monoclinic hafnium oxide (space group P2₁/c), H–W complex (Hᵢ–W_Hf), charge +1, spin 1, about C1 symmetry, nucleus: Hf with 7 O at 2.03 to 2.27 Å, 3.45 Å from the atom with the most spin
functional: r2SCAN on HSE06 geometries
remark: hardly checked against measurements for such a metal; the isotropic part lacks core polarization
isotropic ¹⁷⁷Hf hyperfine coupling a: 5.78 MHz
axial ¹⁷⁷Hf hyperfine coupling b (A∥ = a + 2b): 0.24 MHz